First-principles data

Ni2Ge (Pmmn) / DFT-PBEsol / volume per atom 11.6 Å³ per atom
cubic calcium indium oxide Ca3InO (Pm-3m) / PET-OMAD-S (machine-learned potential) / polycrystalline P-wave velocity 5.115 km s⁻¹ / v_t (polycrystal) 3.019 km s⁻¹ / Debye characteristic temperature from elastic data 353.6 K
tetragonal indium gallium aluminum phosphide InGa2Al2P5 (I-4m2), on the lattice of InGa2Al2As5 / PET-MAD-S 1.6 (machine-learned potential) (remark: without LO-TO splitting) / highest optical phonon frequency at Γ 412 cm⁻¹
tetragonal beryllium cadmium sulfide BeCd4S5 (I-4m2) / PET-OMAD-S (machine-learned potential) (remark: without LO-TO splitting) / highest optical phonon frequency at Γ 505 cm⁻¹